Formula, Space group, Case, Functional, Remark, Result
1L-PtSeS/1L-MoSeS, -, -, r2SCAN+rVV10 with HSE06 band edges, -, CBO (top layer relative to the bottom layer) -0.221 eV
trigonal Se(10-10) deposited on hexagonal ZnO(10-10), -, -, r2SCAN+rVV10, -, W_sep 0.536 J m⁻²; closest atomic contact across the interface 2.64 Å; interface dipole -0.846 eV
cubic perovskite BaNbO3, -, -, DFT-PBEsol, -, elastic shear modulus 98 GPa; Young's modulus 251 GPa
L12 Ni3Si(110) deposited on orthorhombic SrCaSn(100), -, -, r2SCAN+rVV10, this method failed a lab check: work of separation, W_sep 2.16 J m⁻²
Ia-3 Mg3P2(110) on I-42d CuInSe2(110), -, -, r2SCAN+rVV10, -, W_sep 1.45 J m⁻²; closest atomic contact across the interface 2.23 Å; interface dipole -0.645 eV
cubic Bi2Sn2O7(110) deposited on tetragonal CuInS2(110), -, -, r2SCAN+rVV10, -, W_sep 0.604 J m⁻²; closest atomic contact across the interface 2.15 Å; interface dipole -1.33 eV
"tetragonal Sn(100) deposited on orthorhombic MoP2(010), lattice match 2", -, -, r2SCAN+rVV10, -, W_sep 1.04 J m⁻²; closest atomic contact across the interface 2.63 Å; work function difference (film minus the substrate) -0.902 eV
film of trigonal CaZn2P2(0001) on α-CaF2(111), -, -, r2SCAN+rVV10 with HSE06 band edges, -, VBO (film relative to the substrate) 6.12 eV; CBO (film relative to the substrate) -1.87 eV
"film of monoclinic BaBiO3(111) on monoclinic As2Se3(010), lattice match 2", -, -, r2SCAN+rVV10 with HSE06 band edges, -, VBO (film relative to the substrate) -0.121 eV; CBO (film relative to the substrate) -1.50 eV
Pm-3m LaZn(110) on P4mm BaTiO3(100), -, -, r2SCAN+rVV10, -, closest atomic contact across the interface 2.45 Å; interface dipole -1.02 eV
half-Heusler ZrCoBi(100) deposited on tetragonal Cu2CdSiTe4(001), -, -, r2SCAN+rVV10, -, W_sep 1.95 J m⁻²; closest atomic contact across the interface 2.53 Å; interface dipole -0.400 eV
CdCl2 on Bi2Te2S, -, -, r2SCAN+rVV10, -, Eb 10.5 meV/Å^2; interlayer spacing 3.60 Å; interface dipole -0.0539 eV
body-centered cubic Li(100) deposited on orthorhombic Pd3Te2(010), -, -, r2SCAN+rVV10, -, closest atomic contact across the interface 2.38 Å
cubic perovskite RbCaF3(100) deposited on orthorhombic Ba2PdF6(100), -, -, r2SCAN+rVV10, -, W_sep 1.13 J m⁻²; closest atomic contact across the interface 2.17 Å; interface dipole -2.19 eV
Fm-3m HfN(100) on F-43m BN(100), -, -, r2SCAN+rVV10, this method failed a lab check: work of separation, W_sep 3.12 J m⁻²
film of monoclinic ZrO2(11-1) on wurtz-stannite AgCd2GaS4(100), -, -, r2SCAN+rVV10 with HSE06 band edges, -, VBO (film relative to the substrate) -1.98 eV; CBO (film relative to the substrate) 1.00 eV
TiFe6Ge6, "P6/mmm, No. 191", (10-11) surface, DFT-r2SCAN, -, vacuum work function 4.61 eV
Cu(111) on N-ended TaN(11−21) (ε-TaN structure), -, -, r2SCAN+rVV10, -, W_sep 2.41 J m⁻²; adhesion work (no more than twice the surface energy of the metal) 2.41 J m⁻²; equilibrium contact angle 72.6 degrees; interfacial separation 1.23 Å
cubic VH2(110) deposited on tetragonal AgYTe2(100), -, -, r2SCAN+rVV10, -, closest atomic contact across the interface 2.20 Å; interface dipole -1.50 eV
Fd-3m Si(100) on Fm-3m ZrO2(110), -, -, r2SCAN+rVV10, -, W_sep 1.62 J m⁻²; closest atomic contact across the interface 1.66 Å; interface dipole 2.19 eV
hexagonal YSi2(10-10)/chalcopyrite CuAlTe2(110) interface, -, -, r2SCAN+rVV10 with HSE06 band edges, this method failed a lab check: a barrier's change between two metals on one substrate, n-SBH 1.71 eV; p-SBH 0.400 eV
"film of orthorhombic As2O5(110) on rhombohedral ZnTiO3(0001), lattice match 2", -, -, r2SCAN+rVV10 with HSE06 band edges, -, VBO (film relative to the substrate) -0.227 eV; CBO (film relative to the substrate) -1.20 eV
cubic SrMg(110) deposited on cubic La2Hf2O7(110), -, -, r2SCAN+rVV10, -, closest atomic contact across the interface 1.99 Å; interface dipole 0.804 eV
alpha-GaO(OH), Pnma, -, an estimate of the branch point (r2SCAN+rVV10), -, charge neutrality level above the VBM 3.81 eV